Simulation summary

[r²SCAN with HSE06 band edges] GeO₅Pb₃ (space group No. 4), substitutional As impurity at the Ge site, at the chemical potential limit most favorable to the defect: midgap formation energy = -0.17 eV
[r²SCAN with HSE06 band edges] GeHf₃O₈ (space group No. 121), substitutional Al impurity at the Ge site, at the chemical potential limit most favorable to the defect: midgap formation energy = -0.20 eV
[r²SCAN+rVV10 with HSE06 band edges] C₃H₁₂NNaO₈P₂ (space group No. 2), substitutional Cl impurity at the O site, 2i site at (0.36, 0.3, 0.97), in equilibrium with the host's decomposition products: midgap formation energy = 0.98 eV
[r²SCAN with HSE06 band edges] monoclinic CaGe₂O₅, substitutional Cl impurity at the O site, Wyckoff position 8f (0.19, 0.44, 0.93), at the chemical potential limit most favorable to the defect (remark: further charges may be stable): midgap formation energy = 1.19 eV
[r²SCAN with HSE06 band edges] double perovskite Ba₂CaO₆Te, substitutional Li impurity at the Ca site, at the chemical potential limit most favorable to the defect (remark: further charges may be stable): midgap formation energy = -0.77 eV
[r²SCAN with HSE06 band edges] BaIn₂O₄ (space group No. 11), substitutional K impurity at the Ba site, at the chemical potential limit most favorable to the defect (remark: further charges may be stable): midgap formation energy = 0.67 eV
[r²SCAN+rVV10 with HSE06 band edges] Ca₅MgTe₆ (space group No. 12), Ca self-interstitial, at the chemical potential limit most favorable to the defect (remark: further charges may be stable): midgap formation energy = 1.42 eV
[r²SCAN with HSE06 band edges] O₁₂Sc₆W (space group No. 148), W on the Sc site, at the chemical potential limit most favorable to the defect: midgap formation energy = -2.41 eV